Simulation summary

Compound, Space group, Functional, Incompressibility [GPa]
Sc2Ge3Br12, P-31m, r²SCAN+rVV10, 17